LDA run on 1T-ZrSe2 (space group P-3m1) (remark: doubtful: it includes the strain energy of another functional's geometry) finished: energy relative to the P21/c phase = -47.22 meV atom⁻¹
r2SCAN run on hexagonal stannic oxide (space group P6222) (remark: doubtful: it includes the strain energy of another functional's geometry) finished: energy relative to the R32 phase = 5.34 meV atom⁻¹